{"formula": "amorphous SiO2 with 4.1 OH per nm²", "case": "reaction O-H* + HfCp(NMe2)3 → O-Hf(C5H5)(NMe2)2* + HNMe2 (HfCp(NMe2)3 = (cyclopentadienyl)tris(dimethylamido)hafnium) at a full inhibitor layer of pivalic acid (bound by tBuCOOH + OH* → C5H9O2* + H2O; 2.8 per nm²), less one molecule per cell,, 1.45 nm² cell, gas at 10 Pa", "xc": "transition-state theory on ωB97M-V//r2SCAN+rVV10", "remark": "not checked against measurements; an unconfirmed saddle; one patch of a glass that a learned potential made; the slab has a lower form; with estimated vibrations", "Arrhenius activation energy of the reaction from the adsorbed state (250 °C) [eV]": 0.73, "log10 of the rate constant of the reaction from the adsorbed state in s⁻¹ (250 °C)": 3.5, "log10 of the reverse rate constant in s⁻¹ (250 °C)": 11.1, "log10 of the reaction probability per collision (250 °C)": -5.7}
{"formula": "amorphous Si3N4 with 4.3×10¹⁴ cm⁻² NH2 and 4.3×10¹⁴ cm⁻² NH", "case": "reaction NH2* + MeSO3H → O3SMe* + NH3 (MeSO3H = methanesulfonic acid), cell footprint 1.16 nm², gas pressure set to 10 Pa", "xc": "transition-state theory on HSE06-D3(BJ)//r2SCAN+rVV10", "remark": "r2SCAN+rVV10 missed its lab check on sticking probabilities; its edge-sharing tetrahedra may be unusually reactive; one patch of a glass that a learned potential made; the slab has a lower form", "Arrhenius activation energy of the reaction from the adsorbed state (250 °C) [eV]": 0.62, "log10 of the rate constant of the reaction from the adsorbed state in s⁻¹ (250 °C)": 6.3, "log10 of the reverse rate constant in s⁻¹ (250 °C)": 2.7, "log10 of the reaction probability per collision (250 °C)": -0.5}